According to HSE06, tetragonal (P42/nmc) HfO2 with La on 12.5% of the cation sites and compensating vacancies on 3.12% of the O sites, with the dopants filling adjacent cation planes in turn, normal to the polar phase's c axis (stress-free, Hf28La4O62 cell) (remark: not checked against measurements; the tetragonal cell is distorted, and is tetragonal only on average; the cell is held, and may deform if free) has an orientationally averaged ε∞ of 4.36.
At the r2SCAN+rVV10 level, Se-for-anion substituted P42/nmc Hf0.5Zr0.5O2, 6.25% of the anion sites (unstressed, disorder represented by a single Hf16Zr16O60Se4 quasirandom cell) (remark: not checked against measurements; the tetragonal cell is distorted, and is tetragonal only on average) shows an orientationally averaged ε∞ of 5.40.
According to PBEsol, polar orthorhombic (Pca21) ZrO2 with Al on 3.12% of the cation sites and Cl on 1.56% of the anion sites (stress-free, one quasi-random Zr31AlO63Cl cell) (remark: not checked against measurements) has an orientationally averaged ε∞ of 5.47.
At the r2SCAN+rVV10 level, tetragonal (P42/nmc) HfO2 with Y on 12.5% of the cation sites and W on 6.25% of the cation sites (stress-free, one quasi-random Hf26Y4W2O64 cell) (remark: not checked against measurements; the tetragonal cell is distorted, and is tetragonal only on average) shows an orientationally averaged ε∞ of 4.76.
According to r2SCAN, tetragonal (P42/nmc) HfO2 with Y on 12.5% of the cation sites and compensating vacancies on 3.12% of the O sites, with the dopants filling adjacent cation planes in turn, normal to the polar phase's b axis (stress-free, Hf28Y4O62 cell) (remark: not checked against measurements; the tetragonal cell is distorted, and is tetragonal only on average) has an orientationally averaged ε∞ of 4.60.
At the LDA level, the tetragonal phase of ZrO2 (space group P42/nmc) with N and Cl substituted on 1.56% and 1.56% of the anion sites, respectively (Zr32O62NCl cell at its equilibrium lattice parameters) (remark: not checked against measurements) shows an orientationally averaged ε∞ of 5.63.
According to r2SCAN+rVV10, Mg-W co-doped m-ZrO2 (P21/c), 6.25 cat% Mg and 6.25 cat% W (unstressed, disorder represented by a single Zr28Mg2W2O64 quasirandom cell) (remark: not checked against measurements) has an orientationally averaged ε∞ of 4.94.
According to r2SCAN+rVV10, the tetragonal (P42/nmc) phase of ZrO2 doped with Sc on 12.5% of cation sites, with 3.12% of the O sites vacant for charge compensation (polar-phase (001) in-plane lattice, ε∥ = -2%, this phase in its lowest-energy epitaxial orientation, single quasirandom Zr28Sc4O62 supercell) (remark: not checked against measurements) has an orientationally averaged ε∞ of 5.02.
At the r2SCAN+rVV10 level, polar orthorhombic (Pca21) Hf0.25Zr0.75O2 with Al on 6.25% of the cation sites and compensating vacancies on 1.56% of the O sites (stress-free, one quasi-random Zr23Hf7Al2O63 cell) (remark: not checked against measurements) shows an orientationally averaged ε∞ of 4.87.
At the r2SCAN+rVV10 level, ZrO2 (polar orthorhombic, No. 29) doped with Y on 3.12% of cation sites and H on 1.56% of anion sites (unstressed, disorder represented by a single Zr31YO63H quasirandom cell) (remark: not checked against measurements) shows an orientationally averaged ε∞ of 5.04.
At the PBEsol level, polar orthorhombic (Pca21) Hf0.5Zr0.5O2 with N on 3.12% of the anion sites and F on 3.12% of the anion sites (stress-free, one quasi-random Hf16Zr16O60N2F2 cell) (remark: not checked against measurements) shows an orientationally averaged ε∞ of 5.36.
According to r2SCAN+rVV10, polar orthorhombic (Pca21) ZrO2 with N on 1.56% of the anion sites and H on 1.56% of the anion sites (Zr32O62NH cell at its equilibrium lattice parameters) (remark: not checked against measurements) has an orientationally averaged ε∞ of 5.13.
At the r2SCAN level, Ti-doped t-Hf0.25Zr0.75O2 (P42/nmc, 6.25% Ti on cation sites) (unstressed, disorder represented by a single Zr23Hf7Ti2O64 quasirandom cell) (remark: not checked against measurements; the cell is held, and may deform if free) shows an orientationally averaged ε∞ of 5.05.
According to HSE06, tetragonal (P42/nmc) Hf0.5Zr0.5O2 co-doped with 3.12 at.% Ba and 6.25 at.% Ta (cation basis) (unstressed, disorder represented by a single Zr15Hf14Ta2BaO64 quasirandom cell) (remark: not checked against measurements; the tetragonal cell is distorted, and is tetragonal only on average) has an orientationally averaged ε∞ of 4.53.
At the PBEsol level, Ga,V-codoped polar orthorhombic ZrO2 (Pca2₁) with 3.12% Ga and 3.12% V on the cation sites (unstressed, disorder represented by a single Zr30GaVO64 quasirandom cell) (remark: not checked against measurements) shows an orientationally averaged ε∞ of 5.61.
According to r2SCAN, the tetragonal (P42/nmc) phase of Hf0.75Zr0.25O2 doped with Sc on 12.5% of cation sites, with 3.12% of the O sites vacant for charge compensation (unstressed, disorder represented by a single Hf21Zr7Sc4O62 quasirandom cell) (remark: not checked against measurements; the tetragonal cell is distorted, and is tetragonal only on average) has an orientationally averaged ε∞ of 4.75.